[r2SCAN] triclinic Li4PoO5 [P-1]: calculated band-gap energy = 1.94 eV
[r2SCAN] monoclinic Sc2Zr4Ge3C3 [C2/c]: bulk resistivity times mean free path along the axis where the product is largest = 72.2 ×10⁻¹⁶ Ω m²
[r2SCAN] Mn3Co2 [R-3m]: Vzz at the Co nucleus = 0.58 ×10²¹ V/m², η of the EFG at Co = 0.00, magnitude of e²qQ/h at the Co site = 5.86 MHz, highest nuclear quadrupole resonance frequency of cobalt = 1.26 MHz
[HSE06] triclinic SnCl2F2 [P-1]: calculated band-gap energy = 4.01 eV
[r2SCAN] tetragonal TiNbAl6 [P4/mmm]: reflectivity for light of wavelength 450 nm = 57 %, reflectivity for light of wavelength 550 nm = 53 %, reflectivity for light of wavelength 633 nm = 50 %, reflectivity for light of wavelength 650 nm = 50 %
[r2SCAN] hexagonal Sc4AuC2Bi [P-6m2]: magnetization M = 0.09 μ_B/atom
[r2SCAN] orthorhombic CaZr(PO4)2 [Pnma]: n(Zr 4d) per atom summed over filled states = 1.7, zirconium 4d band centre (filled states only, valence band top at zero) = -3.88 eV, n(P 3p) per atom summed over filled states = 1.0, phosphorus 3p band centre (filled states only, valence band top at zero) = -4.96 eV, n(O 2p) per atom summed over filled states = 5.0, oxygen 2p band centre (filled states only, valence band top at zero) = -2.66 eV
[r2SCAN] tetragonal V3Cr2Pd [P4/mmm]: avg. spin mag. moment per Cr (own + induced) = 1.76 Bohr magnetons